Sc4NiCu2Al [R-3m] / DFT-r2SCAN / nearest neighbours (Sc–Ni) 2.64 Å / nearest neighbours (Sc–Cu) 2.72 Å / nearest neighbours (Sc–Al) 2.88 Å
TiFe3Al2 [P4/mmm] / DFT-r2SCAN / nearest neighbours (Fe–Al) 2.47 Å / nearest neighbours (Ti–Fe) 2.52 Å
NpPS [Cm] / DFT-r2SCAN / nearest neighbours (P–P) 2.36 Å / nearest neighbours (Np–S) 2.81 Å
La6Ir2C [P2_1/c] / DFT-r2SCAN / nearest neighbours (La–C) 2.57 Å / nearest neighbours (La–Ir) 2.80 Å
CuPtF6 [Cc] / DFT-r2SCAN / nearest neighbours (Cu–F) 1.89 Å / nearest neighbours (Pt–F) 1.92 Å
RuRh [P-3m1] / DFT-r2SCAN / nearest neighbours (Ru–Ru) 2.59 Å / nearest neighbours (Ru–Rh) 2.65 Å
YPd4Au3O12 [Im-3] / DFT-r2SCAN / nearest neighbours (Au–O) 2.03 Å / nearest neighbours (Pd–O) 2.07 Å / nearest neighbours (Y–O) 2.60 Å
C11H8CdClN3S [P-1] / r2SCAN+rVV10 / nearest neighbours (C–H) 1.08 Å / nearest neighbours (C–N) 1.17 Å / nearest neighbours (C–S) 1.63 Å / nearest neighbours (Cd–N) 2.30 Å / nearest neighbours (Cd–Cl) 2.57 Å
BaRh2In5 [Immm] / DFT-r2SCAN / nearest neighbours (Rh–In) 2.57 Å / nearest neighbours (Ba–In) 3.69 Å
C14H16CdCl4N2 [P2_1/c] / r2SCAN+rVV10 / nearest neighbours (N–H) 1.04 Å / nearest neighbours (H–C) 1.08 Å / nearest neighbours (C–C) 1.35 Å / nearest neighbours (H–Cl) 2.11 Å / nearest neighbours (Cd–Cl) 2.57 Å
In4BrCl3 [Pmn2_1] / r2SCAN+rVV10 / nearest neighbours (In–Cl) 2.82 Å / nearest neighbours (In–Br) 2.94 Å
Sc4Ta2Ga3C3 [C2/c] / DFT-r2SCAN / nearest neighbours (Ta–C) 2.12 Å / nearest neighbours (Sc–C) 2.31 Å / nearest neighbours (Ga–Ga) 2.69 Å
Sr3(AsO4)2 [P2_1/c] / DFT-r2SCAN / nearest neighbours (As–O) 1.68 Å / nearest neighbours (Sr–O) 2.45 Å
LaRu2Sn2B [P4/mmm] / DFT-r2SCAN / nearest neighbours (Ru–B) 2.14 Å / nearest neighbours (Ru–Sn) 2.70 Å / nearest neighbours (La–B) 3.06 Å
NbIrCuAl [F-43m] / DFT-r2SCAN / nearest neighbours (Ir–Al) 2.67 Å / nearest neighbours (Nb–Cu) 2.67 Å / nearest neighbours (Nb–Ir) 2.67 Å
Ca3ZnN [Pm-3m] / DFT-r2SCAN / nearest neighbours (Ca–N) 2.43 Å / nearest neighbours (Ca–Zn) 3.44 Å
SrRhPdSnSb [P4/nmm] / DFT-r2SCAN / nearest neighbours (Rh–Sb) 2.63 Å / nearest neighbours (Pd–Sb) 2.66 Å / nearest neighbours (Pd–Sn) 2.73 Å / nearest neighbours (Sr–Pd) 3.43 Å
Zr2FeRu5B2 [P4/mbm] / DFT-r2SCAN / nearest neighbours (Ru–B) 2.20 Å / nearest neighbours (Fe–Ru) 2.59 Å / nearest neighbours (Zr–B) 2.63 Å
K2Cu(C2O4)2·4H2O [P2_1/c] / r2SCAN+rVV10 / nearest neighbours (H–O) 0.97 Å / nearest neighbours (C–O) 1.23 Å / nearest neighbours (Cu–O) 1.93 Å / nearest neighbours (K–O) 2.72 Å
CoSO4·4H2O [P21/c] / r2SCAN+U+rVV10 / nearest neighbours (H–O) 0.97 Å / nearest neighbours (S–O) 1.47 Å / nearest neighbours (Co–O) 2.06 Å
Mg3FeO4 [Fmmm] / r2SCAN+U / nearest neighbours (Mg–O) 2.07 Å / nearest neighbours (Fe–O) 2.12 Å
Tl6PuBr8 [P-31m] / r2SCAN+U / nearest neighbours (Pu–Br) 3.00 Å / nearest neighbours (Tl–Br) 3.32 Å
SrZn2InGe [I4mm] / DFT-r2SCAN / nearest neighbours (Zn–Ge) 2.61 Å / nearest neighbours (Zn–In) 2.70 Å / nearest neighbours (Sr–Ge) 3.36 Å
Fr2CrF5 [P4/mmm] / r2SCAN+U / nearest neighbours (Cr–F) 1.90 Å / nearest neighbours (Fr–F) 3.16 Å
CoNi12Sb3 [P4/mmm] / DFT-r2SCAN / nearest neighbours (Co–Ni) 2.46 Å / nearest neighbours (Ni–Ni) 2.46 Å / nearest neighbours (Ni–Sb) 2.58 Å
Nb3PtN [Cmcm] / DFT-r2SCAN / nearest neighbours (Nb–N) 2.15 Å / nearest neighbours (Nb–Pt) 2.74 Å
BaCoO3 [Cmcm] / r2SCAN+U / nearest neighbours (Co–O) 1.79 Å / nearest neighbours (Ba–O) 2.78 Å
Tl3NpSn2Te6 [C2/m] / r2SCAN+rVV10 / nearest neighbours (Np–Te) 3.05 Å / nearest neighbours (Sn–Te) 3.11 Å / nearest neighbours (Tl–Te) 3.38 Å
Ba2NiUS5 [Cmc2_1] / r2SCAN+rVV10 / nearest neighbours (Ni–S) 2.25 Å / nearest neighbours (U–S) 2.60 Å / nearest neighbours (Ba–S) 3.05 Å
Y2BrCl2 [C2/m] / r2SCAN+rVV10 / nearest neighbours (Y–Cl) 2.70 Å / nearest neighbours (Y–Br) 2.94 Å
Eu2MgTcO6 [C2/m] / DFT-r2SCAN / nearest neighbours (Tc–O) 1.96 Å / nearest neighbours (Mg–O) 2.03 Å / nearest neighbours (Eu–O) 2.37 Å
LaCo2B2 [I4/mmm] / DFT-r2SCAN / nearest neighbours (Co–B) 1.97 Å / nearest neighbours (La–B) 3.07 Å